First-principles data

According to optB88-vdW//PBE0-D3(BJ), the gas-phase reaction cyclo[C(CH2CH3)(SiH3)CHCHCHCH] → cyclo[C(CHCH3)CHCHCHCH] + SiH4 (remark: the same calculation in ωB97M-V missed its lab check on main-group barriers) has an activation enthalpy at 298 K (one step) of 256.9 kJ/mol.
At the ωB97M-V//PBE0-D3(BJ) level, the gas-phase reaction Sc(NiPr2)3 → ScH(NiPr2)2 + iPrN=CMe2 (remark: not checked against measurements; the saddle lies below the separated products) shows an enthalpy of activation at 298 K (one step) of 85.5 kJ/mol, a single-step Gibbs free energy barrier at 298 K and 1 bar of 85 kJ/mol, a single-step Gibbs free energy barrier at 500 K and 1 bar of 85 kJ/mol and a single-step Gibbs free energy barrier at 700 K and 1 bar of 85 kJ/mol.